First-principles data

formula, symmetry, method, result
SrAgGe2O6, C2/c, DFT-r2SCAN, average spin moment per Ag atom including induced moments 1 μ_B
Ba8Sb4OF2, I4/mmm, r2SCAN+rVV10, average Bader volume per Ba atom 29.0 Å^3; average Bader volume per Sb atom 58.5 Å^3; average Bader volume per O atom 17.0 Å^3; average Bader volume per F atom 13.7 Å^3
Mn5S8, F-43m, DFT-HSE06, theoretical band-gap energy 0.00 eV
Mo2Cr, No. 164, DFT-r2SCAN, closest Mo–Mo contact distance 2.66 angstrom; closest Cr–Cr contact distance 2.67 angstrom
SrLa4ON4, No. 87, DFT-r2SCAN, per-atom electron population of the occupied La(5d) states 1.5; mean energy of the filled lanthanum 5d states measured from the valence band edge -1.73 eV; per-atom electron population of the occupied La(4f) states 0.2; mean energy of the filled lanthanum 4f states measured from the valence band edge -1.10 eV; per-atom electron population of the occupied O(2p) states 5.0; mean energy of the filled oxygen 2p states measured from the valence band edge -2.98 eV
CeOsGe3, I4mm, DFT-r2SCAN, NN Os–Ge separation 2.36 angstrom; NN Ce–Ge separation 3.20 angstrom
NbIBr3, No. 71, r2SCAN+rVV10 shifted to the HSE06 gap, long-wavelength index of refraction 2.53; electronic part of the relative permittivity (ε_el) 6.41; index of refraction n for 589 nm light 3.06; long-wavelength birefringence 0.360; double refraction for 589 nm light 0.676; photon energy hν at the 1 per micron onset of direct absorption 1.73 eV
SrSb2, No. 11, r2SCAN+rVV10, imaginary part of the interband dielectric function at 3 eV 15; imaginary part of the interband dielectric function at 5 eV 7.8
Cr2MnPd9, P4/mmm, DFT-r2SCAN, cell volume per atom 14.8 A^3/atom
La3Si5, No. 63, DFT-r2SCAN, elastic constant C44 43.2 GPa; elastic constant C55 43.4 GPa; elastic constant C66 42.9 GPa
La2Ni3GaGe4, No. 115, DFT-r2SCAN, average QTAIM charge of La 1.51 e; average QTAIM charge of Ni -0.43 e; average QTAIM charge of Ga 0.08 e; average QTAIM charge of Ge -0.45 e
W10O29, No. 10, r2SCAN+U, ħω_p 2.04 eV; root-mean-square Fermi velocity 4.98 ×10⁵ m/s; product of electrical resistivity ρ and carrier mean free path λ 62.9 ×10⁻¹⁶ Ω m²; lowest Drude plasma frequency 0.22 eV; largest principal plasma frequency 2.80 eV; product of bulk resistivity and mean free path (ρ_0λ) along the optimal axis 33.9 ×10⁻¹⁶ Ω m²